Computed values

compound & space group & case & theory & result \\
\hline
V$_{7}$Al$_{45}$ & C2/m & (100)-oriented surface, terminated by 2 Al over Al and, on the other side, terminated by 2 Al over 2 Al and 2 Al & DFT-r2SCAN & averaged surface energy E$_{surf}$ 1.43 J/m2; tensile surface stress averaged over both faces and all in-plane directions 2.0 N/m \\
ScMgPd$_{2}$Ga$_{2}$ & P-3m1 & (0001)-oriented surface, terminated by a half-occupied layer of Mg over PdGa & DFT-r2SCAN & E$_{surf}$ 1.08 J/m2 \\
Si-I & - & N–Se complex (N$_{\mathrm{i}}$–Se$_{\mathrm{Si}}$) & DFT-HSE06 & binding energy E$_{b}$ for Fermi energy at the valence band edge (positive means attraction) 0.65 eV; binding energy E$_{b}$ for Fermi energy at mid-gap (positive means attraction) 1.69 eV; binding energy E$_{b}$ for Fermi energy at the conduction band edge (positive means attraction) 1.17 eV; binding energy E$_{b}$ for neutral defects (positive means attraction) 1.45 eV \\
SrAu$_{2}$O$_{4}$ & I4$_{1}$/a & (121)-oriented surface, terminated by a half-occupied layer of Au over O, from the bulk band edges & DFT-HSE06 & valence band maximum below the vacuum level 6.85 eV \\